Simulation summary

cubic gallium phosphide, Cu_Ga defect, charge 0, spin 1, about C3v symmetry, nucleus: P with 4 Ga at 2.36 to 2.37 Å, 5.98 Å from the atom with the most spin, mean of 3 alike
functional: r²SCAN on HSE06 geometries
remark: sensitive to the k-mesh; the isotropic part lacks core polarization
isotropic ³¹P hyperfine coupling a: 8.00 MHz
axial ³¹P hyperfine coupling b (A∥ = a + 2b): 4.12 MHz